Task: estimate the revPBE result for ordered Sn0.375Si0.625 (P-43m) (remark: doubtful: it includes the strain energy of another functional's geometry).
Answer: energy of mixing from Sn and Si in the Fd-3m structure 141.4 meV/atom